First-principles data

According to r2SCAN+rVV10, CsLaTeS (space group R3m) has a distance to the next valence band of 0.00 eV.

At the r²SCAN level, LiAmW2O8 (space group P2/c) shows a hole mass (at 20° from [101]) of 9.7 m_e and a hole mass (along b) of 12 m_e.

According to r2SCAN+rVV10, beta-potassium ditelluride (space group P6_3/mmc, no. 194) has an electron mass (in the ab plane) of 0.57 m_e and an electron mass (along c) of 0.34 m_e.

At the r²SCAN level, K2(N3)I (space group P4/mbm) shows a formation energy of -0.69 eV per atom.